Simulation summary

According to r2SCAN+rVV10, the reaction Ru(acac)(CO)2* + H2 → RuH(CO)2* + Hacac on amorphous Al2O3 with 7.2 OH per nm², carrying the product of O-H* + Ru(acac)2(CO)2 → O-Ru(acac)(CO)2* + Hacac (surface cell area 2.22 nm²) (remark: one patch of a glass that a learned potential made; the slab has a lower form) has a partial charge of the reacting Ru atom at the transition state from Bader analysis of 1.20 e.

At the r2SCAN+rVV10 level, the reaction HfCl4 → HfCl3* + Cl* at a full inhibitor layer of (dimethylamino)trimethylsilane (bound by SiMe3(NMe2) → SiC3H9* + C2H6N*; 1.1 per nm²) on (2×2) oxygen-covered Ru(0001) surface (¼ ML in threefold hcp sites) (surface cell area 1.76 nm²) shows a partial charge of the reacting Ru atom at the transition state from Bader analysis of 0.24 e, a partial charge of the reacting O atom at the transition state from Bader analysis of -1.11 e, a partial charge of the reacting Hf atom at the transition state from Bader analysis of 2.34 e and a partial charge of the reacting Cl atom at the transition state from Bader analysis of -0.56 e.

At the r2SCAN+rVV10 level, the reaction Ru(chd)(CO)2* + H2 → RuH(CO)2(chd·H)* on AlN(0001), with NH2 on three in four of the top Al atoms and NH3 on the rest, carrying the product of Ru(chd)(CO)3 → Ru(chd)(CO)2* + CO (surface cell area 1.00 nm²) (remark: the polar slab has an unscreened field; the surface rearranged as it relaxed) shows a partial charge of the reacting Ru atom at the transition state from Bader analysis of 0.77 e and a partial charge of the reacting C atom at the transition state from Bader analysis of -0.16 e.

According to r2SCAN+rVV10, the reaction Ru(C5H5)(CO)2* + H2 → RuH(CO)2* + CpH on product state of O-H* + RuCpEt(CO)2 → O-Ru(C$_{5}$H$_{5}$)(CO)$_{2}$* + C$_{2}$H$_{6}$ on amorphous TiO$_{2}$ with 4.1 OH per nm² (surface cell area 1.46 nm²) (remark: one patch of a glass that a learned potential made) has a partial charge of the reacting Ru atom at the transition state from Bader analysis of 1.07 e.

At the r2SCAN+rVV10 level, the reaction Ru(CO)3(tmm·H)* + H2 → Ru(CO)2(tmm·H)(H2)* + CO on amorphous MoO3 with 4.1 OH per nm² (a model of molybdenum's native oxide), carrying the product of O-H* + Ru(tmm)(CO)3 → O-Ru(CO)3(tmm·H)* (surface cell area 1.46 nm²) (remark: one patch of a glass that a learned potential made) shows a partial charge of the reacting Ru atom at the transition state from Bader analysis of 1.00 e and a partial charge of the reacting C atom at the transition state from Bader analysis of 1.19 e.

According to r2SCAN+rVV10, the reaction Ru(CO)3(dmbd·H)* + H2 → Ru(CO)2(dmbd·H)(H2)* + CO on amorphous WO3 with 4.1 OH per nm² (a model of tungsten's native oxide), carrying the product of O-H* + Ru(dmbd)(CO)3 → O-Ru(CO)3(dmbd·H)* (surface cell area 1.46 nm²) (remark: one patch of a glass that a learned potential made; the saddle may be that of another motion) has a partial charge of the reacting Ru atom at the transition state from Bader analysis of 0.96 e and a partial charge of the reacting C atom at the transition state from Bader analysis of 1.20 e.

At the r2SCAN+rVV10 level, the reaction Ru(tmm)(CO)3 → Ru(tmm)(CO)2* + CO* (Ru(tmm)(CO)3 = tricarbonyl(trimethylenemethane)ruthenium) at a full inhibitor layer of aniline (bound by aniline → C6H6N* + ½ H2; 2.7 per nm²) on bare (110) face of tungsten (surface cell area 1.48 nm²) shows a partial charge of the reacting Ru atom at the transition state from Bader analysis of 0.77 e and a partial charge of the reacting C atom at the transition state from Bader analysis of -0.07 e.

According to r2SCAN+rVV10, the reaction HfCl4 → HfCl3* + Cl* at a full inhibitor layer of aniline (bound by aniline → C6H6N* + H*; 1.7 per nm²) on bare RuO2(110) (1.18 nm² cell) (remark: an unconfirmed saddle; r2SCAN+rVV10's magnetism here may be an artefact; the inhibitors move aside, over an unknown barrier) has a partial charge of the reacting Ru atom at the transition state from Bader analysis of 1.75 e, a partial charge of the reacting Hf atom at the transition state from Bader analysis of 2.54 e and a partial charge of the reacting Cl atom at the transition state from Bader analysis of -0.62 e.